{"formula": "cubic Ir", "sg": "Fm-3m", "case": "freestanding [111]-oriented nanowire, 1.22 nm in diameter,, 55 atoms per repeat", "xc": "PBEsol on rescaled r2SCAN geometries", "remark": "not checked against measurements", "per-atom excess energy E_exc vs. bulk (0 K) [eV atom⁻¹]": 0.999, "(E − E_bulk)/A at 0 K (A the nominal surface area) [J m-2]": 3.46}
{"formula": "cubic Co1 Si1", "sg": "P213", "case": "freestanding 1.31 nm thick membrane with (100) surface orientation, made, 24 atomic layers, both faces Co/Si-terminated and cut 0.87 Å above the next Co/Si layer", "xc": "DFT-r2SCAN", "remark": "not checked against measurements; magnetic here, unlike the bulk, perhaps spuriously", "per-atom excess energy E_exc vs. bulk (0 K) [eV atom⁻¹]": 0.204, "(E − E_bulk)/A at 0 K (A the nominal surface area) [J m-2]": 2.04}
{"formula": "cubic Ni1 Si2", "sg": "Fm-3m", "case": "freestanding 2.18 nm thick membrane with (111) surface orientation, made, 21 atomic layers, both faces Si-terminated and cut 0.78 Å above the next Ni layer", "xc": "PBEsol on rescaled r2SCAN geometries", "remark": "not checked against measurements", "per-atom excess energy E_exc vs. bulk (0 K) [eV atom⁻¹]": 0.092, "(E − E_bulk)/A at 0 K (A the nominal surface area) [J m-2]": 1.23}
{"formula": "tetragonal As1 Ta1", "sg": "I41md", "case": "freestanding 1.21 nm thick membrane with (100) surface orientation, made, 7 atomic layers", "xc": "PBEsol on rescaled r2SCAN geometries", "remark": "not checked against measurements", "per-atom excess energy E_exc vs. bulk (0 K) [eV atom⁻¹]": 0.457, "(E − E_bulk)/A at 0 K (A the nominal surface area) [J m-2]": 2.57}
{"formula": "hexagonal Mo1 P1", "sg": "P-6m2", "case": "freestanding [10-10]-oriented nanowire, 0.44 nm in diameter,, 6 atoms per repeat, as Mo3P3", "xc": "RPBE on rescaled r2SCAN geometries", "remark": "not checked against measurements; partly reconstructed from the ideal cut", "per-atom excess energy E_exc vs. bulk (0 K) [eV atom⁻¹]": 1.455, "(E − E_bulk)/A at 0 K (A the nominal surface area) [J m-2]": 1.77}
{"formula": "Ta", "sg": "Im-3m", "case": "free-standing 1.73 nm diameter [111] nanowire, 37 atoms per repeat", "xc": "PBEsol on rescaled r2SCAN geometries", "remark": "not checked against measurements", "per-atom excess energy E_exc vs. bulk (0 K) [eV atom⁻¹]": 0.703, "(E − E_bulk)/A at 0 K (A the nominal surface area) [J m-2]": 2.73}
{"formula": "orthorhombic Rh1 Si1", "sg": "Pnma", "case": "freestanding [001]-oriented nanowire, 0.62 nm in diameter,, 14 atoms per repeat, as Rh7Si7", "xc": "RPBE on rescaled r2SCAN geometries", "remark": "not checked against measurements", "per-atom excess energy E_exc vs. bulk (0 K) [eV atom⁻¹]": 1.000, "(E − E_bulk)/A at 0 K (A the nominal surface area) [J m-2]": 1.77}
{"formula": "tetragonal Mo1 Si2", "sg": "I4/mmm", "case": "freestanding [100]-oriented nanowire, 0.56 nm in diameter,, 6 atoms per repeat, as Mo2Si4", "xc": "DFT-r2SCAN", "remark": "not checked against measurements; partly reconstructed from the ideal cut", "per-atom excess energy E_exc vs. bulk (0 K) [eV atom⁻¹]": 1.513, "(E − E_bulk)/A at 0 K (A the nominal surface area) [J m-2]": 2.56}
{"formula": "cubic Al1 Co1", "sg": "Pm-3m", "case": "freestanding 2.96 nm thick membrane with (100) surface orientation, made, 21 atomic layers, both faces Al-terminated", "xc": "r2SCAN on rescaled PBEsol geometries", "remark": "not checked against measurements", "formation energy per atom relative to the bulk compound at 0 K (chemical potential of excess atoms taken from aluminum metal) [eV atom⁻¹]": 0.062, "surface energy per nominal area at 0 K (excess atoms referenced to Al metal) [J m-2]": 1.30}
{"formula": "orthorhombic Si2 Ti1", "sg": "Fddd", "case": "freestanding 0.43 nm thick membrane with (001) surface orientation, made, with a the shortest axis and c the longest, 2 atomic layers", "xc": "RPBE on rescaled r2SCAN geometries", "remark": "not checked against measurements", "per-atom excess energy E_exc vs. bulk (0 K) [eV atom⁻¹]": 0.692, "(E − E_bulk)/A at 0 K (A the nominal surface area) [J m-2]": 1.66}
{"formula": "Co", "sg": "Fm-3m", "case": "free-standing 0.61 nm diameter [110] nanowire, 7 atoms per repeat", "xc": "RPBE on rescaled PBEsol geometries", "remark": "not checked against measurements", "per-atom excess energy E_exc vs. bulk (0 K) [eV atom⁻¹]": 1.019, "(E − E_bulk)/A at 0 K (A the nominal surface area) [J m-2]": 2.30}
{"formula": "hexagonal N1 Ta1", "sg": "P-6m2", "case": "freestanding 1.01 nm thick membrane with (0001) surface orientation, made, 7 atomic layers, both faces Ta-terminated", "xc": "PBEsol on rescaled r2SCAN geometries", "remark": "not checked against measurements", "formation energy per atom relative to the bulk compound at 0 K (chemical potential of excess atoms taken from tantalum metal) [eV atom⁻¹]": 0.450, "surface energy per nominal area at 0 K (excess atoms referenced to Ta metal) [J m-2]": 3.41}
{"formula": "Mo", "sg": "Im-3m", "case": "free-standing 1.04 nm diameter [110] nanowire, 24 atoms per repeat", "xc": "PBEsol on rescaled r2SCAN geometries", "remark": "not checked against measurements", "per-atom excess energy E_exc vs. bulk (0 K) [eV atom⁻¹]": 1.275, "(E − E_bulk)/A at 0 K (A the nominal surface area) [J m-2]": 3.43}
{"formula": "cubic N1 Ti1", "sg": "Fm-3m", "case": "freestanding 1.1 nm thick membrane with (111) surface orientation, made, 9 atomic layers, both faces Ti-terminated", "xc": "PBEsol on rescaled r2SCAN geometries", "remark": "not checked against measurements", "formation energy per atom relative to the bulk compound at 0 K (chemical potential of excess atoms taken from titanium metal) [eV atom⁻¹]": 0.201, "surface energy per nominal area at 0 K (excess atoms referenced to Ti metal) [J m-2]": 1.89}
{"formula": "NiSi", "sg": "Pnma", "case": "free-standing 3.06 nm thick (001) film, 44 atomic layers, both faces Si-terminated and cut 0.59 Å above the next Ni layer", "xc": "PBEsol on rescaled r2SCAN geometries", "remark": "not checked against measurements", "per-atom excess energy E_exc vs. bulk (0 K) [eV atom⁻¹]": 0.104, "(E − E_bulk)/A at 0 K (A the nominal surface area) [J m-2]": 2.16}
{"formula": "cubic Cu", "sg": "Fm-3m", "case": "freestanding [110]-oriented nanowire, 0.48 nm in diameter,, 4 atoms per repeat", "xc": "RPBE on rescaled r2SCAN geometries", "remark": "not checked against measurements", "per-atom excess energy E_exc vs. bulk (0 K) [eV atom⁻¹]": 0.797, "(E − E_bulk)/A at 0 K (A the nominal surface area) [J m-2]": 1.27}
{"formula": "hexagonal Ru", "sg": "P63/mmc", "case": "freestanding 0.95 nm thick membrane with (11-20) surface orientation, made, 7 atomic layers", "xc": "PBEsol on rescaled r2SCAN geometries", "remark": "not checked against measurements", "per-atom excess energy E_exc vs. bulk (0 K) [eV atom⁻¹]": 0.689, "(E − E_bulk)/A at 0 K (A the nominal surface area) [J m-2]": 3.91}
{"formula": "Al", "sg": "Fm-3m", "case": "free-standing 0.42 nm thick (110) film, 3 atomic layers", "xc": "PBEsol on rescaled r2SCAN geometries", "remark": "not checked against measurements", "per-atom excess energy E_exc vs. bulk (0 K) [eV atom⁻¹]": 0.537, "(E − E_bulk)/A at 0 K (A the nominal surface area) [J m-2]": 1.13}
{"formula": "orthorhombic Si1 Ti1", "sg": "Pnma", "case": "freestanding [010]-oriented nanowire, 0.56 nm in diameter,, 6 atoms per repeat, as Ti3Si3", "xc": "PBEsol on rescaled r2SCAN geometries", "remark": "not checked against measurements", "per-atom excess energy E_exc vs. bulk (0 K) [eV atom⁻¹]": 1.594, "(E − E_bulk)/A at 0 K (A the nominal surface area) [J m-2]": 2.44}
{"formula": "orthorhombic Ir1 Si1", "sg": "Pnma", "case": "freestanding [100]-oriented nanowire, 0.95 nm in diameter,, 28 atoms per repeat, as Ir14Si14", "xc": "RPBE on rescaled r2SCAN geometries", "remark": "not checked against measurements", "per-atom excess energy E_exc vs. bulk (0 K) [eV atom⁻¹]": 0.654, "(E − E_bulk)/A at 0 K (A the nominal surface area) [J m-2]": 1.73}
{"formula": "cubic Nb", "sg": "Im-3m", "case": "freestanding 1.41 nm thick membrane with (110) surface orientation, made, 6 atomic layers", "xc": "DFT-r2SCAN", "remark": "not checked against measurements", "per-atom excess energy E_exc vs. bulk (0 K) [eV atom⁻¹]": 0.356, "(E − E_bulk)/A at 0 K (A the nominal surface area) [J m-2]": 2.20}
{"formula": "cubic Co1 Si2", "sg": "Fm-3m", "case": "freestanding 0.82 nm thick membrane with (111) surface orientation, made, 8 atomic layers, both faces Si-terminated and cut 1.53 Å above the next Si layer", "xc": "RPBE on rescaled r2SCAN geometries", "remark": "not checked against measurements", "energy per atom relative to the bulk crystal at 0 K (excess atoms referenced to diamond-structure Si) [eV atom⁻¹]": 0.321, "0 K surface excess energy per nominal area with a diamond-cubic silicon reservoir for off-stoichiometric atoms [J m-2]": 1.64}
{"formula": "cubic Ru1 Si1", "sg": "Pm-3m", "case": "freestanding [110]-oriented nanowire, 0.55 nm in diameter,, 8 atoms per repeat, as Ru4Si4", "xc": "PBEsol on rescaled r2SCAN geometries", "remark": "not checked against measurements", "per-atom excess energy E_exc vs. bulk (0 K) [eV atom⁻¹]": 1.643, "(E − E_bulk)/A at 0 K (A the nominal surface area) [J m-2]": 2.95}
{"formula": "tetragonal Mo2 N1", "sg": "I41/amd", "case": "freestanding [001]-oriented nanowire, 0.48 nm in diameter,, 12 atoms per repeat, as Mo8N4", "xc": "DFT-r2SCAN", "remark": "not checked against measurements; magnetic here, unlike the bulk, perhaps spuriously", "per-atom excess energy E_exc vs. bulk (0 K) [eV atom⁻¹]": 1.572, "(E − E_bulk)/A at 0 K (A the nominal surface area) [J m-2]": 2.53}
{"formula": "cubic Al1 Ru1", "sg": "Pm-3m", "case": "freestanding [110]-oriented nanowire, 0.49 nm in diameter,, 6 atoms per repeat, as Al3Ru3", "xc": "DFT-r2SCAN", "remark": "not checked against measurements; partly reconstructed from the ideal cut; magnetic here, unlike the bulk, perhaps spuriously", "per-atom excess energy E_exc vs. bulk (0 K) [eV atom⁻¹]": 1.981, "(E − E_bulk)/A at 0 K (A the nominal surface area) [J m-2]": 2.93}
{"formula": "tetragonal Al1 Ti1", "sg": "P4/mmm", "case": "freestanding 0.42 nm thick membrane with (110) surface orientation, made, indices of the four-atom cell, 3 atomic layers, both faces Al-terminated", "xc": "PBEsol on rescaled r2SCAN geometries", "remark": "not checked against measurements", "formation energy per atom relative to the bulk compound at 0 K (chemical potential of excess atoms taken from aluminum metal) [eV atom⁻¹]": 0.665, "surface energy per nominal area at 0 K (excess atoms referenced to Al metal) [J m-2]": 1.42}
{"formula": "cubic Al3 Sc1", "sg": "Pm-3m", "case": "freestanding [111]-oriented nanowire, 1.31 nm in diameter,, 56 atoms per repeat, as Al42Sc14", "xc": "DFT-r2SCAN", "remark": "not checked against measurements", "per-atom excess energy E_exc vs. bulk (0 K) [eV atom⁻¹]": 0.532, "(E − E_bulk)/A at 0 K (A the nominal surface area) [J m-2]": 1.64}
{"formula": "cubic Au", "sg": "Fm-3m", "case": "freestanding 1.75 nm thick membrane with (110) surface orientation, made, 12 atomic layers", "xc": "DFT-r2SCAN", "remark": "not checked against measurements", "per-atom excess energy E_exc vs. bulk (0 K) [eV atom⁻¹]": 0.135, "(E − E_bulk)/A at 0 K (A the nominal surface area) [J m-2]": 1.08}
{"formula": "cubic Ag", "sg": "Fm-3m", "case": "freestanding 2.37 nm thick membrane with (111) surface orientation, made, 10 atomic layers", "xc": "DFT-r2SCAN", "remark": "not checked against measurements", "per-atom excess energy E_exc vs. bulk (0 K) [eV atom⁻¹]": 0.082, "(E − E_bulk)/A at 0 K (A the nominal surface area) [J m-2]": 0.90}
{"formula": "tetragonal Al2 Cu1", "sg": "I4/mcm", "case": "freestanding [110]-oriented nanowire, 1.35 nm in diameter,, 84 atoms per repeat, as Al56Cu28", "xc": "DFT-r2SCAN", "remark": "not checked against measurements", "per-atom excess energy E_exc vs. bulk (0 K) [eV atom⁻¹]": 0.379, "(E − E_bulk)/A at 0 K (A the nominal surface area) [J m-2]": 1.42}
{"formula": "WC", "sg": "P-6m2", "case": "free-standing 0.83 nm diameter [10-10] nanowire, 26 atoms per repeat, as W13C13", "xc": "PBEsol on rescaled r2SCAN geometries", "remark": "not checked against measurements", "per-atom excess energy E_exc vs. bulk (0 K) [eV atom⁻¹]": 1.453, "(E − E_bulk)/A at 0 K (A the nominal surface area) [J m-2]": 4.65}